According to r2SCAN, ordered Ge₀.₂₅Si₀.₇₅O₂ (space group P3₂21, trigonal) has a Kurtz–Perry effective second-harmonic generation coefficient d_KP of 0.42 pm/V, a largest nonlinear optical coefficient d with fundamental and second harmonic polarised in the same direction of 0.60 pm/V and a Miller coefficient of 0.122 pm/V.

At the r2SCAN level, GdNbO₄ (space group P2/c, monoclinic) shows an energy above the ground-state hull of 0.0 meV atom⁻¹, an atomization energy per atom of 7.05 eV/atom and a crystal density of 6.90 g/cm³.

According to r2SCAN + spin-orbit coupling, holes in ordered W₀.₂₅Mo₀.₇₅Se₂ (space group P6̄m2, hexagonal) (remark: The undoped crystal's own electrons and holes change the coefficient by 10 μV/K or more up to 10¹⁸ per cm³ at 900 K, and the second set's often at heavier doping and lower temperature too. Those values hang on the gap, and on giving electrons and holes the same relaxation time. r2SCAN usually makes a gap too narrow) has a thermopower at 900 K for a doping level of 1e+18 cm⁻³ of 374 μV/K, a thermopower at 900 K for a doping level of 1e+19 cm⁻³ of 442 μV/K, a thermopower at 900 K for a doping level of 1e+20 cm⁻³ of 253 μV/K and a thermopower at 900 K for a doping level of 1e+21 cm⁻³ of 108 μV/K.

At the HSE06 level, Sr₄Ti₃Nb₂O₁₅ (space group R3̄m, rhombohedral) shows an electronic dielectric constant of 5.09, an index of refraction (n) of 2.26, a Δn of 0.009, a reflectance R (hν < E_g) of 0.149 and an electronic part of the polarisability (α_el) of 41.8 Å³ per formula unit.

At the HSE06 + spin-orbit coupling level, holes in BaPt₄As₆ (space group C2/c, monoclinic) shows a thermopower at 600 K for a doping level of 1e+18 cm⁻³ of 567 μV/K, a thermopower at 600 K for a doping level of 1e+19 cm⁻³ of 385 μV/K, a thermopower at 600 K for a doping level of 1e+20 cm⁻³ of 207 μV/K and a thermopower at 600 K for a doping level of 1e+21 cm⁻³ of 65 μV/K.

At the r2SCAN level, Rb₂LiPO₄ (space group Cmc2₁, orthorhombic) shows a P a-axis RMS displacement at 298 K of 0.088 angstrom, a root-mean-square displacement of phosphorus atoms along b at 298 K of 0.114 angstrom, an rms displacement of P along c at 298 K of 0.098 angstrom, an O a-axis RMS displacement at 298 K of 0.120 angstrom, a root-mean-square displacement of oxygen atoms along b at 298 K of 0.142 angstrom and an rms displacement of O along c at 298 K of 0.122 angstrom.

At the r2SCAN level, Sr₂MgHfS₅ (space group Cmc2₁, orthorhombic) shows a wavenumber of the most intense infrared band of 212 cm-1, an integrated intensity of the strongest infrared absorption band of 1260 km/mol, a summed IR intensity ΣI_IR of 4281 km/mol and a highest infrared-active longitudinal optical mode frequency of 436 cm-1.

According to HSE06 + spin-orbit coupling, negative charge carriers (e⁻) in CdSiN₂ (space group Pna2₁, orthorhombic) has a thermopower at 900 K for a doping level of 1e+18 cm⁻³ of -501 μV/K, a thermopower at 900 K for a doping level of 1e+19 cm⁻³ of -306 μV/K and a thermopower at 900 K for a doping level of 1e+20 cm⁻³ of -132 μV/K.